1. Rb2MgFeF6 [I4/mmm, #139], element: Fe: PBEsol+U+V (U and V by linear response) DFT+U+V bandgap Eg (PBEsol functional) 4.84 eV
2. GdAu2 [Fddd, #70]: r²SCAN maximum local moment m_max 7.12 μ_B, magnetization 1.31 T, magnitude of the spin polarization at the Fermi level 14 %, lowest energy among non-FM spin configurations, referenced to FM 10.7 meV per magnetic atom
3. NpCoGa7 [P4mm, #99]: r²SCAN calculated bandgap 0.00 eV
4. half-Heusler MnCoSb [F-43m]: r²SCAN maximum local moment m_max 3.68 μ_B, magnetization 0.73 T, magnitude of the spin polarization at the Fermi level 68 %, lowest energy among non-FM spin configurations, referenced to FM 25 meV per magnetic atom [experiment: saturation moment per atom = 1.4 μB (C1b)]
5. AgTaCl7 [P-1, #2]: r2SCAN+rVV10 cell volume per atom 26.2 Å³/atom
6. C15b YbCu4In: GGA-PBE enthalpy of formation -0.22 eV atom⁻¹
7. TaNi8 [I4/mmm, #139]: r²SCAN cell volume per atom 11.2 Å³/atom
8. Ba3AgCoFeO8 [P3m1, #156]: r2SCAN+U cell volume per atom 15.6 Å³/atom
9. AgHgI [F-43m, #216]: HSE06+D3 cell volume per atom 29.1 Å³/atom
10. BeReO3 [R-3c, #167]: r²SCAN mass per unit volume 8.41 g/cc, cohesion energy 5.93 eV atom⁻¹
11. Ca5Sn3 [I4/mcm, #140]: r²SCAN maximum local moment m_max 0.11 μ_B, magnetization 0.03 T, magnitude of the spin polarization at the Fermi level 34 %, lowest energy among non-FM spin configurations, referenced to FM 3 meV per magnetic atom
12. Cu2PtCl4F2 [C2/m, #12]: HSE calculated direct band gap 2.71 eV